First-principles data

| Crystal | Symmetry | Case | Functional | Remark | PAW-sphere p spin population of the atom [electrons] |
|---|---|---|---|---|---|
| baddeleyite-type hafnium dioxide | - | pair made of an O monovacancy and a Si-for-Hf substitution, charge -1, spin 1/2, on the O site with 3 Hf at a mean 2.08 Å, about C1 symmetry, nucleus: O with 3 Hf at 2.06 to 2.11 Å, 2.83 Å from the atom with the most spin | HSE06 | - | 0.018 |
| alpha-aluminium oxide | R3̄c, no. 167 | pair made of an O monovacancy and a N-for-O substitution, charge 0, spin 1/2, about C1 symmetry, nucleus: O with 4 Al at 1.88 to 2.00 Å, 1.94 Å from the atom with the most spin | HSE06 | - | 0.019 |
| wurtzite ZnO | P63mc | Si on Zn's site next to a vacancy of Zn, charge +1, spin 1/2, about C1 symmetry, nucleus: O with 4 Zn at 1.97 to 1.98 Å, 3.01 Å from the atom with the most spin | HSE06 | - | 0.026 |
| α-quartz SiO2 | P3221 | vacancy of O next to a vacancy of Si, charge -1, spin 1/2, about C1 symmetry, nucleus: O with 1 Si at 1.60 Å, 2.43 Å from the atom with the most spin | HSE06 | - | 0.391 |
| β-Si3N4 | P63/m | Ge on Si's site, charge -1, spin 1/2, about Cs symmetry, nucleus: N with 2 Si at 1.65 to 1.69 Å and 1 Ge at 1.92 Å, 1.92 Å from the atom with the most spin, mean of 2 alike | HSE06 | this charge is never the stable one | 0.092 |
| hexagonal La2O3 | P-3m1 | N on O's site next to a vacancy of La, charge +1, spin 1/2, on the O site with 4 La at a mean 2.39 Å, about C1 symmetry, nucleus: O with 1 N at 1.36 Å and 3 La at 2.59 to 2.67 Å, 1.36 Å from the atom with the most spin | HSE06 | - | 0.121 |
| sinoite (disilicon dinitride oxide) | - | Zn-for-Si substitution, charge -1, spin 1/2, about C1 symmetry, nucleus: O with 2 Si at 1.62 to 1.63 Å, 2.71 Å from the atom with the most spin | HSE06 | - | 0.020 |